Computed values

We ran r2SCAN on an O vacancy with added H and F near the a-Al2O3/a-InGaZnO4 interface (2.0 Å into the amorphous Al2O3 from interface 1) (remark: one site in one model; this method missed its lab check) and found that its O-H bond length (charge state +2) is 0.971 Å, its harmonic O-H stretch wavenumber (charge state +2) is 3665 cm-1, its anharmonic O-H stretch wavenumber (charge state +2) is 3481 cm-1, its harmonic O-D stretch wavenumber (charge state +2) is 2668 cm-1 and its anharmonic O-D stretch wavenumber (charge state +2) is 2570 cm-1. We ran r2SCAN+rVV10 on GaEt3 adsorbed on bare bixbyite Y2O3(111) (coverage 0.52 per nm², intact) and found that its shortest bond from adsorbate C to surface Y is 2.83 Å, its shortest bond from adsorbate Ga to surface O is 1.94 Å, its largest change in Ga-C bond length on adsorption is 0.089 Å and its largest change in C-H bond length on adsorption is 0.012 Å. When the band of the antisymmetric Mo-O stretch of O bonded to In and Mo (2 modes per cell) at the reacting site after the step O-H* + MoO2Cl2 → O-MoO2Cl* + HCl on bixbyite In2O3(111) hydroxylated to 3.4 bridging OH groups per nm² (1.8 nm² cell) is calculated with r2SCAN+rVV10 (remark: such values missed their lab check in r2SCAN+rVV10; the product may have lower forms), the harmonic wavenumber (intensity-weighted mean) is 900 cm-1 and the harmonic wavenumber with D in place of H is 899 cm-1. When beta1-NiZn (P4/mmm) (r2SCAN structure) is calculated with LAK + Boltzmann transport with a constant relaxation time (remark: the same calculation in r2SCAN missed its lab check on Hall coefficients for a constant mean free path; so anisotropic that a polycrystal's value can lie far from the mean), the ordinary weak-field Hall coefficient at 295 K (negative if electron-like) (field along a) is -0.121 ×10⁻¹⁰ m³/C, the ordinary weak-field Hall coefficient at 295 K (negative if electron-like) (field along c) is 1.46 ×10⁻¹⁰ m³/C and the ordinary weak-field Hall coefficient at 295 K (negative if electron-like) (averaged over directions) is 0.408 ×10⁻¹⁰ m³/C. We ran RPBE ΔSCF on r2SCAN+rVV10 geometries on a Mo atom (bonded to 2 O and 2 Cl, and to O of the surface) of intact adsorbed MoO2Cl2 on O-covered Ir(111) (0.25 ML, fcc sites, 2×2) (coverage 0.98 per nm²) (remark: not checked against measurements; a bond of the surface opens; less sure for a transition metal in a compound) and found that its core-level Mo 3d5/2 binding-energy shift (relative to Mo bonded to 2 O and 2 Cl in gaseous MoO2Cl2, after adding the adsorbate-free surface's work function) is -3.68 eV. We ran r2SCAN+rVV10 in VASP on tBuNH2 adsorbed on fluorinated monoclinic HfO2(-111), with 18.3 F per nm² (coverage 0.76 per nm², intact) (remark: not checked against measurements; the surface is metastable, as it has a lower form; a bond of the surface opens) and found that its adsorption energy (negative if bound) is -1.60 eV. We ran PBEsol ΔSCF on r2SCAN+rVV10 geometries on an O atom (in OH; bonded to H, and to Si of the surface; accepting an H bond from O) of reacted O2 (split into 2 × OH (with H from the slab, on Si)) on 4H-SiC(0001), with one H on each top Si atom (coverage 1.02 per nm²) (remark: other products may be lower) and found that its core-level O 1s binding energy (from the vacuum level of the adsorbate-free surface, calibrated to one measured line) is 537.59 eV. When CH3CH2CHC adsorbed on Si-terminated ZrSi2(021) (axes c < a < b) is calculated with r2SCAN+rVV10//rev-vdW-DF2 (remark: the same calculation in rev-vdW-DF2 missed its lab check), the formation energy (against CH4(g) and H2(g)) is 3.64 eV. We ran TASK on r2SCAN geometries on β-phase Ga2O3 (C2/m) at a doping level of 3.2×10²¹ cm⁻³ (W substituting for 8.33% of the Ga atoms) (periodic array of neutral dopants, site beside 6 O, at the undoped r2SCAN lattice, site symmetry m, no spin-orbit coupling) (remark: not checked against measurements) and found that its calculated mean energy of the majority-spin W d level in the gap (above the valence band edge) is 3.64 eV, its calculated bottom of the majority-spin W d level in the gap (above the valence band edge) is 3.19 eV, its calculated top of the majority-spin W d level in the gap (above the valence band edge) is 3.87 eV, its filling of the majority-spin W d level in the gap is 100 % and its share on W of the majority-spin W d level in the gap is 79 %. When tetrakis(dimethylamido)hafnium adsorbed on bare WC(0001), ending in W (0.88 nm² cell, gas at 10 Pa) is calculated with transition-state theory on rev-vdW-DF2//r2SCAN+rVV10 (remark: not checked against measurements), the log10 of the equilibrium fractional coverage by the intact molecule, ignoring reactions (250 °C) is 0.0. We ran LDA on ZrO2 in the tetragonal P42/nmc phase (clamped to the polar phase's (101) plane at +1% biaxial strain, in its own lowest orientation) (remark: the same calculation in r2SCAN+rVV10 missed its lab check) and found that its mean static permittivity (at fixed strain) is 42.7, its static permittivity normal to the film (at fixed strain, with its fourfold axis at about 45° to the film's normal) is 34.9, its lowest principal static permittivity (at fixed strain) is 19.7, its middle principal static permittivity (at fixed strain) is 53.0 and its highest principal static permittivity (at fixed strain) is 55.5. When Sc/Ta co-substituted Pca2₁ ZrO2 (Sc on 6.25% of cation sites, Ta on 6.25% of cation sites) (stress-free, one quasi-random Zr28Sc2Ta2O64 cell) is calculated with HSE06, the mean static permittivity (at fixed strain) is 25.0, the static permittivity along the long axis a (at fixed strain) is 21.1, the static permittivity along b (at fixed strain) is 27.1 and the static permittivity along the polar axis c (at fixed strain) is 26.7.